First-principles data

compound & symmetry & case & functional & remark & result \\
\hline
Pb$_{3}$ZrTi$_{2}$O$_{9}$ & #6 & Bi dopant on a Pb site (4-fold site), 1 in every 6 substituted & PBEsol & doubtful: the moment doesn't fit the electron count, so bands are partly filled on this k-mesh & net spin magnetisation per cell 0.776 Bohr magnetons; highest spin magnetic moment among all atomic sites 0.175 Bohr magnetons \\
Ag$_{2}$Se (silver selenide) & #19 & (100) surface plane, thickness t = 9.0 Å & rSCAN & - & electron affinity (EA) 4.21 eV \\
WMoS2Se2 & - & Bi substituting for Se (next to 1 Mo and 2 W) in a sheet, 1 in 12 & HSE06 & doubtful & ionization energy 6.18 eV \\
Sn6S3SeTe2 & P-1 & neutral S interstitial, 24-atom cell, from the pure elements & SevenNet-0 (machine-learned potential) & - & ΔE$_{f}$ 0.89 eV \\
cubic Laves phase Mg$_{2}$La & - & neutral Mg self-interstitial, 24-atom cell, La-rich growth conditions & PBEsol & - & ΔE$_{f}$ 1.83 eV \\
CeRh$_{2}$P$_{2}$(100) surface & #129 & thickness t = 4.1 Å & MS2 & doubtful: it includes the strain energy of another functional's geometry & surface energy 1.39 J/m^2 \\
HfMo(010) surface & #65 & thickness t = 7.4 Å & PBE & - & mean nearest-neighbour (NN) spacing 2.758 Å; vertical distance between the film's topmost and bottommost nuclei 5.170 Å; smallest interatomic separation 2.697 Å \\
ordered Mg$_{0.5}$Zn$_{0.5}$O(11$\bar{2}$0) surface & #156 & thickness t = 8.2 Å & PBEsol & - & surface energy 1.25 J/m^2 \\
Ba4ScSbTa2O12 & P4/mmm & - & MACE-MPA-0 (machine-learned potential) & - & Hill-averaged shear modulus G$_{H}$ 70.48 GPa; modulus of elasticity (Hill average) 176.7 GPa; elastic stiffness c11 226.4 GPa; elastic stiffness c12 83.62 GPa; elastic stiffness c13 64.45 GPa; elastic stiffness c33 200.3 GPa \\
AgInGe$_{2}$O$_{6}$ & #148 & - & LAK & doubtful: it includes the strain energy of another functional's geometry & ΔH$_{f}$ -1.53 eV per atom \\
CdCl2-type magnesium chloride & - & 2D slab, 1 layer thick & LDA & - & ionization energy 8.39 eV \\
Ge$_{2}$P$_{2}$Te & #164 & 2D slab, 1 layer thick & PET-OMat-S (machine-learned potential) & doubtful: it includes the strain energy of another functional's geometry & ΔH$_{f}$ 0.13 eV per atom \\